Simulation summary

Formula  System  Theory  Remark  Ground-state Bader charge of W [e]  QTAIM charge of W in the presence of the core hole, including the hole's charge [e]
pristine W(110)  surface W atom (bonded to 10 W, and to Cl and Mo of the adsorbate; level with the adsorbate-free surface's top heavy atom; one of 2 alike) beside intact adsorbed MoCl5, coverage 0.88 per nm²  r²SCAN on r²SCAN+rVV10 geometries  may be in another magnetic state; at best metastable, as a reacted form is lower  0.14  -0.45